DFT results

[RPBE at r2SCAN's lattice] 4H-silicon carbide, pair made of a missing Si atom and an interstitial H atom, 4H polytype, charge -1, C3v symmetry, local vibrational mode: the 2nd highest of 3, a bend or wag of H across its bond to C, 2-fold degenerate (remark: the ground state's spin is unsure): harmonic vibrational frequency = 1002 cm^-1
[DFT-PBEsol] H–Si(110) (one Si–H bond per surface Si), band of the symmetric Hf-Cl stretch of Cl bonded to Hf (one mode per cell) at the reacting site after the step Si-H* + HfCl4 → Si-HfCl3* + HCl, lateral cell size 1.3 nm² (remark: the product may have lower forms): avg. bond length (stretching bonds) = 2.297 Å
[DFT-r2SCAN] asymmetric 48.9° grain boundary (1 -4 0)/(-10 -2 7) (Σ51) in fcc Rh (remark: not checked against measurements): grain boundary formation energy = 1.63 J/m^2
[r2SCAN+rVV10//rev-vdW-DF2] cyclic C(CHCH3)CHCHCHCH adsorbed on the Ir(111) surface (remark: the same calculation in rev-vdW-DF2 missed its lab check): chemisorption or physisorption energy (negative if bound) = -4.26 eV, formation energy with CH4(g) and H2(g) as reference states = 5.09 eV
[transition-state theory on HSE06-D3(BJ)//r2SCAN+rVV10] amorphous HfO2 with 6.7×10¹⁴ OH/cm², bis(ethylcyclopentadienyl)ruthenium adsorbed, lateral cell area: 1.19 nm² (remark: not checked against measurements; crowded by its periodic images; one patch of a glass that a learned potential made): Ea(molecular desorption, 250 °C) in the Arrhenius rate law = 1.54 eV, common logarithm of k_des in s⁻¹ for the molecularly adsorbed species leaving intact at 150 °C = -0.7, common logarithm of k_des in s⁻¹ for the molecularly adsorbed species leaving intact at 250 °C = 2.8, common logarithm of k_des in s⁻¹ for the molecularly adsorbed species leaving intact at 350 °C = 5.2, common logarithm of k_des in s⁻¹ for the molecularly adsorbed species leaving intact at 450 °C = 6.8
[DFT-r2SCAN] Y substituting for Ti in amorphous Ti42C17N41, site average (remark: not checked against measurements; a learned potential made the glass; some hops end in hardly any well; sites were chosen for an easy hop of the host's atom): activation barrier for a jump into an adjacent vacant Ti site = 0.68 eV
[scalar-relativistic CCSD(T)] isolated neutral Ne–Cr atom pair, lowest-energy state found, with respect to the isolated atoms (remark: not checked against measurements): interaction energy ΔE_int at 1.5 Å = 4.934 eV, interaction energy ΔE_int at 1.6 Å = 3.333 eV, interaction energy ΔE_int at 1.8 Å = 1.661 eV, interaction energy ΔE_int at 2 Å = 0.826 eV, interaction energy ΔE_int at 2.2 Å = 0.450 eV, interaction energy ΔE_int at 2.4 Å = 0.261 eV
[DFT-r2SCAN] α-gallium nitride, interstitial Ir atom, defect charge of +1 (remark: such values missed their lab check): N 1s binding energy shift relative to defect-free bulk in the initial-state approximation (single atom 1.8 Å from the defect centre) = 1.01 eV, initial-state N 1s core-level binding-energy shift relative to the perfect crystal, averaged over 2 atoms 2.2 Å from the defect center = 0.93 eV, initial-state N 1s core-level binding-energy shift relative to the perfect crystal, averaged over 2 atoms 3.0 Å from the defect center = 0.28 eV, initial-state N 1s core-level binding-energy shift relative to the perfect crystal (single atom 3.4 Å from the defect center, lower value of the 2 inequivalent sites at that distance) = 0.26 eV, initial-state ΔEB(N 1s) w.r.t. perfect crystal (avg. of 2 atoms at r = 3.4 Å from defect center, higher-valued of 2 site types at this r) = 0.53 eV, initial-state N 1s core-level binding-energy shift relative to the perfect crystal, averaged over 2 atoms 3.6 Å from the defect center = 0.57 eV